Ni$_4$B$_3$ [C2/c], -1% equibiaxial strain in (001) by LDA => electronic DOS in a window of about ±0.4 eV centered on the Fermi energy 0.399 states/eV per atom, strain-induced change in total energy 2.613 meV atom⁻¹, ⟨σ$_∥$⟩ (tension positive) -5.275 GPa
Li$_8$HfO$_6$ [R-3], at 9 gigapascals by GGA-PBEsol => atomic volume 8.1 Å³ per atom